At the r²SCAN level, SnZrSc6 (P4/mmm, No. 123) shows a Sc 3d orbital occupancy per atom of 1.8, an occupied Sc 3d band centre relative to EF of -1.00 eV, a Zr 4d orbital occupancy per atom of 3.3, an occupied Zr 4d band centre relative to EF of -0.86 eV, a Sn 5s orbital occupancy per atom of 1.5 and an occupied Sn 5s band centre relative to EF of -7.75 eV.
According to r²SCAN, ZnCoHf (Cmcm, No. 63) has a Hf 5d orbital occupancy per atom of 3.3, an occupied Hf 5d band centre relative to EF of -2.27 eV, a Co 3d orbital occupancy per atom of 8.0, an occupied Co 3d band centre relative to EF of -1.65 eV, a Zn 3d orbital occupancy per atom of 9.9 and an occupied Zn 3d band centre relative to EF of -7.50 eV.
At the r²SCAN level, AgPd5Y3 (P63/mcm, No. 193) shows an Y 4d orbital occupancy per atom of 1.9, an occupied Y 4d band centre relative to EF of -2.79 eV, a Pd 4d orbital occupancy per atom of 9.3, an occupied Pd 4d band centre relative to EF of -3.17 eV, an Ag 4d orbital occupancy per atom of 9.8 and an occupied Ag 4d band centre relative to EF of -4.91 eV.
At the r²SCAN level, BiAgGe2O6 (C2/c, No. 15) shows an Ag 4d orbital occupancy per atom of 9.9, a band center ε_4d − E_VBM of occupied Ag states of -1.65 eV, a Bi 6s orbital occupancy per atom of 1.8, a band center ε_6s − E_VBM of occupied Bi states of -8.38 eV, a Bi 6p orbital occupancy per atom of 1.2 and a band center ε_6p − E_VBM of occupied Bi states of -4.63 eV.
According to r²SCAN, SnZn2Na4Ge (Amm2, No. 38) has a Ge 4s orbital occupancy per atom of 1.7, an occupied Ge 4s band centre relative to EF of -7.92 eV, a Ge 4p orbital occupancy per atom of 4.0 and an occupied Ge 4p band centre relative to EF of -1.72 eV.
At the r²SCAN level, Mn2Li14S9 (P-3, No. 147) shows a Mn 3d orbital occupancy per atom of 5.4, a band center ε_3d − E_VBM of occupied Mn states of -2.19 eV, a S 3p orbital occupancy per atom of 5.3 and a band center ε_3p − E_VBM of occupied S states of -2.18 eV.
At the r²SCAN level, Tl3Ca7N2 (Cmmm, No. 65) shows a Tl 6s orbital occupancy per atom of 1.6, an occupied Tl 6s band centre relative to EF of -6.37 eV, a Tl 6p orbital occupancy per atom of 3.0, an occupied Tl 6p band centre relative to EF of -1.01 eV, a N 2p orbital occupancy per atom of 4.9 and an occupied N 2p band centre relative to EF of -1.94 eV.
At the r2SCAN+U+rVV10 level, Os2CuF12 (P-1, No. 2) shows a Cu 3d orbital occupancy per atom of 9.1, a band center ε_3d − E_VBM of occupied Cu states of -4.01 eV, an Os 5d orbital occupancy per atom of 5.0, a band center ε_5d − E_VBM of occupied Os states of -4.42 eV, a F 2p orbital occupancy per atom of 5.5 and a band center ε_2p − E_VBM of occupied F states of -4.30 eV.
According to r²SCAN, Ca3Pt7B2 (R-3m) has a Pt 5d orbital occupancy per atom of 9.0, an occupied Pt 5d band centre relative to EF of -3.63 eV, a B 2p orbital occupancy per atom of 2.6 and an occupied B 2p band centre relative to EF of -5.35 eV.
According to r²SCAN, In4RhNiSr2 (Amm2, No. 38) has a Ni 3d orbital occupancy per atom of 9.0, an occupied Ni 3d band centre relative to EF of -1.44 eV, a Rh 4d orbital occupancy per atom of 8.6, an occupied Rh 4d band centre relative to EF of -1.96 eV, an In 5s orbital occupancy per atom of 1.3 and an occupied In 5s band centre relative to EF of -5.63 eV.
According to r2SCAN+U, Na3GaCr2O6 (C2/m) has an O 2p orbital occupancy per atom of 5.1 and a band center ε_2p − E_VBM of occupied O states of -2.91 eV.
At the r2SCAN+rVV10 level, CaNaRbCl4 (Imma, No. 74) shows a Rb 4p orbital occupancy per atom of 6.0, a band center ε_4p − E_VBM of occupied Rb states of -8.35 eV, a Cl 3p orbital occupancy per atom of 5.8 and a band center ε_3p − E_VBM of occupied Cl states of -0.90 eV.